Calculations on MgSr<sub>4</sub>O<sub>5</sub> [I4/m, tetragonal] with DFT (PBEsol) yield an atomic volume of 16 Å³ per atom.

Calculations on Ag<sub>5</sub>Ge [Amm2, orthorhombic] with rMS-RPBEl (remark: doubtful: it includes the strain energy of another functional's geometry) yield a formation energy per atom of 0.0 eV atom⁻¹.